Calculated properties

BaB2PbO6 (R-3) | HISS | cell volume per atom: 13.4 Å³ per atom